Computed values

r2SCAN predicts that Rh3CuAl4 [P4/mmm] has a crystal density of 7.58 g/cm³, a decomposition energy ΔEd (compound minus competing phases) of 23 meV atom⁻¹, a cohesive energy per atom of 5.26 eV atom⁻¹ and a total density of states (TDOS) at EF of 0.20 per eV per atom.

r2SCAN gives ordered SrFeAs1.5P0.5 [Pm] a crystal density of 5.21 g/cm³, a decomposition energy ΔEd (compound minus competing phases) of 33 meV atom⁻¹, a cohesive energy per atom of 3.90 eV atom⁻¹ and a total density of states (TDOS) at EF of 0.02 per eV per atom.